Simulation summary

compound; space group; case; method; remark; result
(100)-oriented tetragonal Fe4ScAs2 surface; P42/mnm; t_film = 10.4 Å; HSE06; -; "density of electronic states g(E) within roughly 0.2 eV on either side of the Fermi level 0.284 states/eV per atom; near-E_F spin polarization -36.75 %; largest local spin magnetic moment μ_spin 3.009 μB"
(010)-oriented orthorhombic Mo2Nb2TaSi10 surface; Fmmm; t_film = 8.0 Å; r2SCAN; -; density of electronic states g(E) within roughly 0.2 eV on either side of the Fermi level 0.398 states/eV per atom
(100)-oriented monoclinic PtCo2 surface; C2/m; t_film = 15.4 Å; HSE06; -; "density of electronic states g(E) within roughly 0.2 eV on either side of the Fermi level 0.249 states/eV per atom; near-E_F spin polarization -16.15 %; largest local spin magnetic moment μ_spin 2.320 μB"
(0001)-oriented rhombohedral Ni3Ta surface; R-3m; t_film = 12.8 Å; optB88-vdW; -; density of electronic states g(E) within roughly 0.2 eV on either side of the Fermi level 0.434 states/eV per atom
tetragonal Ni2TbB2C; I4/mmm; -; PBEsol+SOC; -; "density of electronic states g(E) within roughly 0.2 eV on either side of the Fermi level 1.467 states/eV per atom; largest local spin magnetic moment μ_spin 5.718 μB; magnitude of the largest atomic orbital magnetic moment 1.495 μB"
(110)-oriented cubic GaCuY2 surface; Fm-3m; t_film = 7.4 Å; LDA; -; density of electronic states g(E) within roughly 0.2 eV on either side of the Fermi level 0.773 states/eV per atom
(010)-oriented monoclinic V3Ti5C2N2 surface; Cm; t_film = 6.8 Å; r2SCAN+rVV10; -; "density of electronic states g(E) within roughly 0.2 eV on either side of the Fermi level 0.592 states/eV per atom; near-E_F spin polarization 11.26 %"
(111)-oriented cubic Zn2Ni6C surface; Fm-3m; t_film = 8.3 Å; PBEsol; doubtful; density of electronic states g(E) within roughly 0.2 eV on either side of the Fermi level 0.697 states/eV per atom
(10-10)-oriented hexagonal Sn2Al3RhY3 surface; P-62m; t_film = 6.2 Å; r2SCAN+SOC; -; density of electronic states g(E) within roughly 0.2 eV on either side of the Fermi level 0.665 states/eV per atom
Al2Zn2Ca; -; (100)-oriented slab, about 8 Å thick, with silicon in place of the outermost aluminum; LDA; doubtful; density of electronic states g(E) within roughly 0.2 eV on either side of the Fermi level 0.362 states/eV per atom
YPd2Si; Pnma; (100) surface, 3.6 Å film; HSE06; -; density of electronic states g(E) within roughly 0.2 eV on either side of the Fermi level 0.537 states/eV per atom
(100)-oriented orthorhombic Ni2LaGeN surface; Cmcm; t_film = 5.5 Å; SG4; -; density of electronic states g(E) within roughly 0.2 eV on either side of the Fermi level 0.910 states/eV per atom
(110)-oriented tetragonal Ru2NbTi surface; P4/mmm; t_film = 4.3 Å; PBEsol; doubtful; density of electronic states g(E) within roughly 0.2 eV on either side of the Fermi level 0.828 states/eV per atom
(100)-oriented tetragonal CuRbFCl2 surface; I4/mcm; t_film = 3.6 Å; LDA; doubtful: the k-mesh, or the interpolation on it, may be too coarse; density of electronic states g(E) within roughly 0.2 eV on either side of the Fermi level 0.250 states/eV per atom
hexagonal RuNbGe; P-6m2; -; r2SCAN; -; "density of electronic states g(E) within roughly 0.2 eV on either side of the Fermi level 0.468 states/eV per atom; average Fermi velocity 6.025 10⁵ m/s"
tetragonal Mo4VTa5; P4/mmm; -; PBEsol; -; density of electronic states g(E) within roughly 0.2 eV on either side of the Fermi level 0.863 states/eV per atom